The band of the Ge-H stretch of GeH bonded to Ge and two Si (one mode per cell) at the reacting site after the step SbH3(g) → SbH2* + H* (at the two atoms of one dimer (bare Ge and bare Ge)) on Si(001)-(2×1) surface terminated with hydrogen except at the reaction site (cell covering 2.4 square nanometres) was studied in r2SCAN+rVV10 (remark: the product may have lower forms), where its mean length of the stretching bonds equals 1.541 Å and its Cartesian force constant between the bond's two atoms (along the bond) equals 15.0 eV/Å².
Within DFT (PBEsol), the band of the antisymmetric Ga-N stretch of NH bonded to three Ga (mixed with the skeletal bend at NH bonded to three Ga; skeletal bend at Ga bonded to four N; 11 modes per cell) on GaN(10-10) fully covered with Ga–NH$_{2}$ and N–H groups (one adsorbate per top-layer Ga or N) (cell covering 1.0 square nanometres) is found to have a mean length of the stretching bonds of 1.949 Å.
Within rev-vdW-DF2, the band of the O-H stretch of weakly hydrogen-bonded OH bonded to Si (one mode per cell) at the reacting site before the step O-H* + SiH3(NiPr2) → O-SiH3* + HNiPr2 on OH-terminated α-cristobalite SiO$_{2}$(101) with 4.9 single Si-OH groups per nm² (cell covering 1.6 square nanometres) is found to have a mean length of the stretching bonds of 0.981 Å.
The band of the Mo-F stretch of F bonded to Mo (mixed with the bend of OH bonded to two Al; the lower in wavenumber of 2 such; one mode per cell) at the reacting site after the step O-H* + MoF6 → O-MoF5* + HF on hydroxylated α-Al$_{2}$O$_{3}$(0001) surface with 15.3 bridging OH groups per nm² (cell covering 1.4 square nanometres) was studied in r2SCAN+rVV10 (remark: the product may have lower forms), where its mean length of the stretching bonds equals 1.891 Å and its Cartesian force constant between the bond's two atoms (along the bond) equals 18.0 eV/Å².